Q: What does r2SCAN give for Ru substituting for Cd in CdCN2 [R-3m] (1 in 8)?
A: The ΔE_sub is 1.94 eV.

Q: What does r2SCAN give for a titanium substitutional on vanadium in tetragonal Ni9VMg2 [P4/mmm] (1 in 4)?
A: The ΔE_sub is -0.76 eV.

Task: estimate the HSE06 result for a zirconium substitutional on titanium (7-fold site) in tetragonal Ti5Se4 [I4/m] (1 in 15).
Answer: ΔE_sub -0.03 eV

Q: What does MS-PBEl give for Ag substituting for Pt in Pt2CuIn4 [R-3m] (1 in 8) (remark: doubtful: it includes the strain energy of another functional's geometry)?
A: The ΔE_sub is 1.24 eV.

Task: estimate the PBEsol result for a silver substitutional on iridium in orthorhombic PtIrCaSi2 [Cmme] (1 in 6) (remark: doubtful).
Answer: ΔE_sub 1.86 eV

Q: What does r2SCAN give for As substituting for S (site 1 of 2) in Sc2S3 [Fddd] (1 in 24)?
A: The ΔE_sub is 3.20 eV.

Task: estimate the r²SCAN+SOC result for P substituting for Se in Pd8Zn2Se [P4/mmm] (1 in 4) (remark: doubtful: it includes the strain energy of another functional's geometry).
Answer: ΔE_sub -1.03 eV

Task: estimate the PET-OMat-S (machine-learned potential) result for Ir substituting for Co in FeCoNiAl [F-43m] (1 in 8).
Answer: ΔE_sub -0.27 eV

Q: What does PBEsol give for a tin substitutional on aluminum in orthorhombic Al2NiSr [Cmcm] (1 in 16)?
A: The ΔE_sub is -0.27 eV.

Q: What does r2SCAN give for an aluminum substitutional on zinc in tetragonal ZnCo3Sc4 [P4/mmm] (1 in 4) (remark: doubtful)?
A: The ΔE_sub is -0.27 eV.

Task: estimate the optB88-vdW result for a ruthenium substitutional on iridium in trigonal IrZrP [P31m] (1 in 9) (remark: doubtful: it includes the strain energy of another functional's geometry).
Answer: ΔE_sub -0.21 eV

Q: What does MS-B86bl give for Te substituting for P (site 5 of 5) in InGa2B2P5 [R3m] (1 in 15) (remark: doubtful: it includes the strain energy of another functional's geometry)?
A: The ΔE_sub is 2.02 eV.